{"compound": "5-layer stack of WS2 in AbA BcB CbC BaB AcA stacking", "system": "stacking sequence read from the bottom up, capital letters denote anions", "method": "LDA", "remark": "not checked against measurements", "mean electrostatic potential at the atomic positions in layer 2 referenced to that in layer 1 (bottom layer counted first) [mV]": -66.6, "mean electrostatic potential at the atomic positions in layer 3 referenced to that in layer 2 (bottom layer counted first) [mV]": -0.9, "mean electrostatic potential at the atomic positions in layer 4 referenced to that in layer 3 (bottom layer counted first) [mV]": -77.6, "mean electrostatic potential at the atomic positions in layer 5 referenced to that in layer 4 (bottom layer counted first) [mV]": -90.8}
{"compound": "3-layer stack of InSe in AbbA BccB AbbA stacking", "system": "stacking sequence read from the bottom up, capital letters denote anions", "method": "optB86b-vdW", "remark": "not checked against measurements", "mean electrostatic potential at the atomic positions in layer 2 referenced to that in layer 1 (bottom layer counted first) [mV]": 6.7, "mean electrostatic potential at the atomic positions in layer 3 referenced to that in layer 2 (bottom layer counted first) [mV]": -6.7}
{"compound": "5-layer stack of BN in Ab Ba Ab Ba Ab stacking", "system": "stacking sequence read from the bottom up, capital letters denote anions", "method": "optB86b-vdW", "remark": "not checked against measurements", "mean electrostatic potential at the atomic positions in layer 2 referenced to that in layer 1 (bottom layer counted first) [mV]": 23.9, "mean electrostatic potential at the atomic positions in layer 3 referenced to that in layer 2 (bottom layer counted first) [mV]": 1.2, "mean electrostatic potential at the atomic positions in layer 4 referenced to that in layer 3 (bottom layer counted first) [mV]": -1.2, "mean electrostatic potential at the atomic positions in layer 5 referenced to that in layer 4 (bottom layer counted first) [mV]": -23.9}
{"compound": "5-layer stack of MoS2 in AbA CaC AbA BcB CaC stacking", "system": "stacking sequence read from the bottom up, capital letters denote anions", "method": "rev-vdW-DF2", "remark": "not checked against measurements", "mean electrostatic potential at the atomic positions in layer 2 referenced to that in layer 1 (bottom layer counted first) [mV]": 70.0, "mean electrostatic potential at the atomic positions in layer 3 referenced to that in layer 2 (bottom layer counted first) [mV]": -61.7, "mean electrostatic potential at the atomic positions in layer 4 referenced to that in layer 3 (bottom layer counted first) [mV]": -63.2, "mean electrostatic potential at the atomic positions in layer 5 referenced to that in layer 4 (bottom layer counted first) [mV]": -71.2}
{"compound": "5L WSe2 (AbA BaB AcA CbC BcB)", "system": "stacking sequence read from the bottom up, capital letters denote anions", "method": "LDA", "remark": "not checked against measurements", "mean electrostatic potential at the atomic positions in layer 2 referenced to that in layer 1 (bottom layer counted first) [mV]": 12.1, "mean electrostatic potential at the atomic positions in layer 3 referenced to that in layer 2 (bottom layer counted first) [mV]": -64.4, "mean electrostatic potential at the atomic positions in layer 4 referenced to that in layer 3 (bottom layer counted first) [mV]": -63.9, "mean electrostatic potential at the atomic positions in layer 5 referenced to that in layer 4 (bottom layer counted first) [mV]": -14.4}
{"compound": "4-layer stack of H-MoTe2 in AbA CaC AbA BcB stacking", "system": "stacking sequence read from the bottom up, capital letters denote anions", "method": "LDA", "remark": "not checked against measurements", "mean electrostatic potential at the atomic positions in layer 2 referenced to that in layer 1 (bottom layer counted first) [mV]": 75.5, "mean electrostatic potential at the atomic positions in layer 3 referenced to that in layer 2 (bottom layer counted first) [mV]": -65.1, "mean electrostatic potential at the atomic positions in layer 4 referenced to that in layer 3 (bottom layer counted first) [mV]": -79.6}